Calculated properties

La2FeAlO6 (space group Fm-3m)
functional: r2SCAN
density of states within about 0.2 eV of the Fermi level: 0.693 states/eV per atom
spin polarisation near the Fermi level: -35.09 %
largest spin moment on one atom: 2.531 μB

Si₅C₃Ge₂ (space group No. 119), at 3 GPa
functional: PBE
remark: doubtful: the k-mesh, or the interpolation on it, may be too coarse
density of states within about 0.2 eV of the Fermi level: 0.162 states/eV per atom

Fe₃RhN (space group No. 221)
functional: RPBE
density of states within about 0.2 eV of the Fermi level: 0.769 states/eV per atom
spin polarisation near the Fermi level: -63.08 %
shear modulus (Hill average): 45.43 GPa
Young's modulus (Hill average): 124.9 GPa
elastic constant C11: 263.1 GPa
elastic constant C12: 117.2 GPa

W₃ZrN₄ (space group No. 156)
functional: PBE
density of states within about 0.2 eV of the Fermi level: 0.603 states/eV per atom

WVSeTe₃ (space group No. 156)
functional: rev-vdW-DF2
density of states within about 0.2 eV of the Fermi level: 0.337 states/eV per atom
spin polarisation near the Fermi level: -43.12 %
largest spin moment on one atom: 0.801 μB

PtNiSn2 (space group P-3m1)
functional: PBE
density of states within about 0.2 eV of the Fermi level: 0.457 states/eV per atom
mean Fermi velocity: 7.962 10⁵ m/s

WAsBr (space group P-6m2)
functional: optB88-vdW
density of states within about 0.2 eV of the Fermi level: 0.754 states/eV per atom

ReSTe (space group No. 160), (0001) in-plane biaxial strain of +2%
functional: r²SCAN+rVV10
density of states within about 0.2 eV of the Fermi level: 0.874 states/eV per atom
mean Fermi velocity: 2.589 10⁵ m/s

ordered AuGa₀.₅Al₁.₅ (space group No. 47)
functional: MS2
density of states within about 0.2 eV of the Fermi level: 0.386 states/eV per atom

VHfCN (space group R3m), -1.5% biaxial strain in the (0001) plane
functional: revPBE
density of states within about 0.2 eV of the Fermi level: 0.411 states/eV per atom
mean Fermi velocity: 4.223 10⁵ m/s

HfNbO4 (space group R-3m), on the lattice of HfTiO4
functional: r2SCAN
density of states within about 0.2 eV of the Fermi level: 0.956 states/eV per atom

YAl₂ (yttrium dialuminide) (space group No. 227)
functional: r2SCAN
density of states within about 0.2 eV of the Fermi level: 0.529 states/eV per atom
shear modulus (Hill average): 66.56 GPa
Young's modulus (Hill average): 158.6 GPa
elastic constant C11: 190.1 GPa
elastic constant C12: 33.58 GPa
elastic constant C44: 59.74 GPa
measured: C11 = 171 GPa

Nb₅Te₄ (space group No. 87)
functional: r²SCAN+rVV10
density of states within about 0.2 eV of the Fermi level: 0.577 states/eV per atom

PbVNAs (space group P3m1)
functional: LDA
density of states within about 0.2 eV of the Fermi level: 0.645 states/eV per atom
mean Fermi velocity: 4.749 10⁵ m/s
spin polarisation near the Fermi level: 15.82 %
largest spin moment on one atom: 0.828 μB

SbTe₃ (space group No. 160)
functional: PBE+D3
density of states within about 0.2 eV of the Fermi level: 0.644 states/eV per atom
mean Fermi velocity: 7.488 10⁵ m/s

CoNiGeSi (space group No. 4), +2.4% strain applied along the [100] axis
functional: LDA
density of states within about 0.2 eV of the Fermi level: 0.491 states/eV per atom

GaAlNP (space group No. 160)
functional: PBEsol
density of states within about 0.2 eV of the Fermi level: 0.164 states/eV per atom
mean Fermi velocity: 4.888 10⁵ m/s

BaSi₂ (barium disilicide) (space group No. 139)
functional: LDA
density of states within about 0.2 eV of the Fermi level: 0.396 states/eV per atom
mean Fermi velocity: 8.324 10⁵ m/s

PbTi₂HfO₆ (space group No. 155)
functional: PBE
density of states within about 0.2 eV of the Fermi level: 0.448 states/eV per atom
spin polarisation near the Fermi level: 52.55 %
largest spin moment on one atom: 0.673 μB

WMo₂ (space group No. 164)
functional: r2SCAN
density of states within about 0.2 eV of the Fermi level: 0.498 states/eV per atom
mean Fermi velocity: 8.088 10⁵ m/s

WMo (space group Amm2), -0.75% uniaxial strain along [010]
functional: PBEsol
density of states within about 0.2 eV of the Fermi level: 0.546 states/eV per atom
energy relative to the unstrained cell: 1.228 meV/atom
uniaxial stress, positive in tension: -3.134 GPa

TaReS4 (space group P-6m2)
functional: LDA
density of states within about 0.2 eV of the Fermi level: 0.706 states/eV per atom
largest spin moment on one atom: 0.000 μB

Mg2ScSbO2 (space group I4/mmm), at 4 GPa
functional: r2SCAN
density of states within about 0.2 eV of the Fermi level: 0.019 states/eV per atom

InBAs₂ (space group No. 156)
functional: PW91
density of states within about 0.2 eV of the Fermi level: 0.162 states/eV per atom

Ag₂PbPAs (space group No. 99)
functional: r²SCAN+D3(BJ)
remark: doubtful
density of states within about 0.2 eV of the Fermi level: 0.397 states/eV per atom

PdSe (space group Fm-3m)
functional: PBEsol
density of states within about 0.2 eV of the Fermi level: 0.569 states/eV per atom
mean Fermi velocity: 9.507 10⁵ m/s
shear modulus (Hill average): 24.60 GPa
Young's modulus (Hill average): 69.44 GPa
energy relative to the P42/m structure: 99.60 meV/atom

MnRh (space group No. 221)
functional: r²SCAN+rVV10
density of states within about 0.2 eV of the Fermi level: 0.816 states/eV per atom
spin polarisation near the Fermi level: 67.46 %
shear modulus (Hill average): 92.27 GPa
Young's modulus (Hill average): 238.7 GPa
elastic constant C11: 283.6 GPa
elastic constant C12: 147.0 GPa

beta-Nb2N (space group P-31m)
functional: LDA
density of states within about 0.2 eV of the Fermi level: 0.393 states/eV per atom

GaCu₂ (space group No. 139)
functional: PBEsol
density of states within about 0.2 eV of the Fermi level: 0.253 states/eV per atom
mean Fermi velocity: 10.69 10⁵ m/s
elastic constant C11: 132.1 GPa
elastic constant C12: 138.3 GPa
elastic constant C13: 123.0 GPa
elastic constant C33: 195.9 GPa

MnP-type CrP (space group Pnma)
functional: AM05
density of states within about 0.2 eV of the Fermi level: 0.887 states/eV per atom

LiMg₂ (space group No. 164), +2.25% strain applied along the [112̄0] axis
functional: PBEsol
density of states within about 0.2 eV of the Fermi level: 0.406 states/eV per atom
energy relative to the unstrained cell: 0.890 meV/atom
uniaxial stress, positive in tension: 0.202 GPa

ordered NbAs₀.₅P₀.₅ (space group No. 44), +1.8% shear deformation between [100] and [010]
functional: PBE
remark: doubtful
density of states within about 0.2 eV of the Fermi level: 0.184 states/eV per atom